Computed values

ordered Cd₀.₂Zn₀.₈Se₀.₈Te₀.₂ (100) surface (I4̄m2, no. 119), 6.2 Å film; mBEEF; electron affinity: 3.84 eV